Calculated properties

* CsCl-type RuSc, structure optimized with r2SCAN: HSE ⟨vF⟩ 9.45 ×10⁵ m/s